Q: What does PBEsol give for a neutral Ge interstitial in Ge2Si3C3 (space group Amm2) (32-atom cell)?
A: The DOS within ~0.4 eV of E_F is 0.173 states/eV per atom.

Q: What does HSEsol give for Ta3NbW2Ru2 intermetallic (space group Pmm2, No. 25) (remark: doubtful: the average over energy may be far from the value at the Fermi level itself, and can even change the other way)?
A: The DOS within ~0.4 eV of E_F is 0.305 states/eV per atom.

Q: What does HSE06 give for barium replacing niobium (BaNb) in anti-NiAs-type niobium nitride (site fraction 1/24)?
A: The DOS within ~0.4 eV of E_F is 0.175 states/eV per atom.

Q: What does r2SCAN give for indium replacing aluminum (InAl) (site 2 of 2) in D022 niobium trialuminide (2.08% In substitution)?
A: The DOS within ~0.4 eV of E_F is 0.157 states/eV per atom.

Q: What does HISS give for phosphorus replacing antimony (PSb) in Gd4Sb3 (gadolinium antimonide) (space group I-43d, No. 220) (site fraction 1/12)?
A: The DOS within ~0.4 eV of E_F is 0.256 states/eV per atom, the spin polarization P close to the Fermi level is 69.05 %, the M_tot per cell is 124 Bohr magnetons and the maximum spin magnetic moment on a single atom is 7.478 Bohr magnetons.

Task: estimate the HSE06 result for the neutral carbon interstitial (C_{i}) in Ca2Zn3Ga4Sn intermetallic (space group P-4m2, No. 115) (30-atom supercell).
Answer: DOS within ~0.4 eV of E_F 0.230 states/eV per atom

Q: What does vdW-DF3-opt2 give for lead replacing germanium (PbGe) in Zr4Ru7Ge6 (zirconium ruthenium germanide) (space group Im-3m, No. 229) (site fraction 1/12)?
A: The DOS within ~0.4 eV of E_F is 0.588 states/eV per atom.

Task: estimate the HSE06 result for V3Mo2Ru intermetallic (space group Cmmm, No. 65).
Answer: DOS within ~0.4 eV of E_F 0.427 states/eV per atom

Task: estimate the PBEsol+U result for a two-dimensional crystal of americium oxybromide (AmOBr) (remark: doubtful).
Answer: DOS within ~0.4 eV of E_F 0.001 states/eV per atom

Task: estimate the vdW-DF3-opt1 result for zinc replacing aluminum (ZnAl) in Ta2WAl intermetallic (space group P4/mmm, No. 123) (site fraction 1/8).
Answer: DOS within ~0.4 eV of E_F 0.591 states/eV per atom

Task: estimate the r²SCAN+rVV10+SOC result for AsBiCd2Cs2 (space group P4mm, No. 99).
Answer: DOS within ~0.4 eV of E_F 0.076 states/eV per atom

Q: What does HSE12s give for the neutral nitrogen interstitial (N_{i}) in Cr8Rh intermetallic (space group I4/mmm, No. 139) (27-atom supercell)?
A: The DOS within ~0.4 eV of E_F is 0.625 states/eV per atom.

Task: estimate the N12 result for Ba4PdAu3 intermetallic (space group Pmm2, No. 25).
Answer: DOS within ~0.4 eV of E_F 0.635 states/eV per atom

Task: estimate the optB88-vdW result for a neutral ruthenium vacancy (VRu) in Zr5RuSb3 (zirconium ruthenium antimonide) (space group P6_3/mcm, No. 193) (36-atom supercell).
Answer: DOS within ~0.4 eV of E_F 0.722 states/eV per atom

Task: estimate the PBEsol result for Ni substituting for Fe in WFeCo2 (space group P4/mmm) (1 in 8).
Answer: DOS within ~0.4 eV of E_F 0.939 states/eV per atom

Task: estimate the LDA result for Cs2RbKCd4Sb2As2 (space group P1).
Answer: DOS within ~0.4 eV of E_F 0.104 states/eV per atom

Q: What does TM give for lead replacing antimony (PbSb) (site 1 of 2) in Sc8BiSb5 (scandium bismuth antimonide) (space group I-4, No. 82) (site fraction 1/10)?
A: The DOS within ~0.4 eV of E_F is 0.944 states/eV per atom.

Task: estimate the LDA result for La2Co2Si (space group R-3m).
Answer: DOS within ~0.4 eV of E_F 1.072 states/eV per atom

Q: What does BEEF-vdW give for lead replacing magnesium (PbMg) (next to 12 Mg) in Mg7Au intermetallic (space group Fm-3m, No. 225) (site fraction 1/56) (remark: doubtful)?
A: The DOS within ~0.4 eV of E_F is 0.466 states/eV per atom.

Q: What does PBEsol give for a neutral silver vacancy (VAg) (site 5 of 7) in Au3Ag7In2 intermetallic (space group P3m1, No. 156) (48-atom supercell)?
A: The DOS within ~0.4 eV of E_F is 0.323 states/eV per atom.

Task: estimate the optB88-vdW result for CrPd2Au intermetallic (space group P4/mmm, No. 123).
Answer: DOS within ~0.4 eV of E_F 0.944 states/eV per atom, spin polarization P close to the Fermi level 66.29 % and maximum spin magnetic moment on a single atom 3.279 Bohr magnetons

Task: estimate the r²SCAN+D3(BJ) result for NbPtS3Se (space group Pm).
Answer: DOS within ~0.4 eV of E_F 0.392 states/eV per atom, modulus of rigidity (Hill average) 31.33 GPa, Young's modulus (Voigt–Reuss–Hill average) 76.23 GPa and ν (Hill average) 0.217

Task: estimate the PBEsol result for L21 InNi2U.
Answer: DOS within ~0.4 eV of E_F 1.629 states/eV per atom

Q: What does rSCAN give for HfTaFe4 intermetallic (space group F-43m, No. 216)?
A: The DOS within ~0.4 eV of E_F is 0.725 states/eV per atom, the spin polarization P close to the Fermi level is -0.92 % and the maximum spin magnetic moment on a single atom is 2.306 Bohr magnetons.

Task: estimate the LDA result for a neutral gallium vacancy (VGa) in CaRh3Ga2 intermetallic (space group P6/mmm, No. 191) (36-atom supercell).
Answer: DOS within ~0.4 eV of E_F 0.669 states/eV per atom

Task: estimate the PBEsol result for a neutral carbon antisite on the arsenic site (CAs) in AsC2PTi4 (space group P-6m2, No. 187) (32-atom supercell).
Answer: DOS within ~0.4 eV of E_F 0.542 states/eV per atom

Task: estimate the HSE06 result for C substituting for O (site 1 of 3) in Sr2Cu3O5 (space group Cmmm) (20% C).
Answer: DOS within ~0.4 eV of E_F 0.212 states/eV per atom

Task: estimate the OFR2 result for Zn2Mo3O8 (zinc molybdenum oxide) (space group P6_3mc, No. 186) (remark: doubtful: this method may have relaxed the cell to another structure than the given one).
Answer: DOS within ~0.4 eV of E_F 0.086 states/eV per atom

Q: What does WC give for SrBiAsS6 (space group P312)?
A: The DOS within ~0.4 eV of E_F is 0.637 states/eV per atom.

Q: What does HSE06 give for a neutral aluminum vacancy (VAl) in Hf2PtAl2 intermetallic (space group P4/mbm, No. 127) (40-atom supercell)?
A: The DOS within ~0.4 eV of E_F is 0.347 states/eV per atom.

Q: What does r2SCAN give for La2WMoC3 (lanthanum tungsten molybdenum carbide) (space group Cm, No. 8)?
A: The DOS within ~0.4 eV of E_F is 0.458 states/eV per atom.

Q: What does r²SCAN+rVV10+SOC give for Pb substituting for Ag (6-fold site) in BaAg2Bi2 (space group P-1) (1 in 12)?
A: The DOS within ~0.4 eV of E_F is 0.291 states/eV per atom.